When TiH2Br3 in P63/mmc is calculated with HSE06, the calculated smallest direct gap is 2.40 eV.

When RbDy2CuS4 in Cmcm is calculated with HSE06 (remark: 4f levels left out), the calculated smallest direct gap is 2.11 eV.

We ran HSE06 on EuAlF6 in Fm-3m and found that its calculated smallest direct gap is 5.27 eV.

We ran HSE06 on LiAg5F6 in C2/m and found that its calculated smallest direct gap is 1.68 eV and its calculated E_g^SOC is 1.63 eV.